With r²SCAN+rVV10, we obtain for a surface Al atom (bonded to 9 Al, and to O of the adsorbate; 0.2 Å above the adsorbate-free surface's top heavy atom; one of 3 alike) beside intact adsorbed O3 on clean Al(111) surface (adsorbed at a surface density of 0.91 × 10¹⁴ per cm²) (remark: at best metastable, as a reacted form is lower) a min. Al-Al bond distance of 2.75 angstrom, a d_max(Al–Al) of 2.99 angstrom and an Al–O(ads) bond length of 1.83 angstrom.